Simulation summary

## TaMnGe (P-62m), (10-10) face, 22.2 Å thick film
DFT (PBEsol) results
surface energy: 2.72 J/m2

## MgAg$_2$Cu (I4/mmm), (100) face, 10.0 Å thick film
hybrid DFT (HSE06) results
remark: doubtful: it includes the strain energy of another functional's geometry
surface energy: 0.98 J/m2

## KBS$_2$ (R-3c), (11-20) face, 7.8 Å thick film
DFT (PBEsol) results
surface energy: 0.24 J/m2

## Zr$_4$CN (I4$_1$md), (110) face, 8.1 Å thick film
optB88-vdW results
remark: doubtful: it includes the strain energy of another functional's geometry
surface energy: 2.39 J/m2

## Hf$_2$Zr$_3$N$_4$ (P-3m1), (10-10) face, 11.1 Å thick film
DFT (r2SCAN) results
surface energy: 2.52 J/m2

## BaGa (P6$_3$/mmc), (11-20) face, 8.4 Å thick film
PET-MAD-S 1.6 (machine-learned potential) results
surface energy: 0.62 J/m2

## rock-salt GaTe (Fm-3m), (001) surface, 11.6 Å film
hybrid DFT (HSE06) results
remark: doubtful: it includes the strain energy of another functional's geometry
surface energy: 0.13 J/m2

## SrAgTaS$_4$ (P2$_1$/m), (100) face, 11.8 Å thick film
DFT (PBEsol) results
surface energy: 0.52 J/m2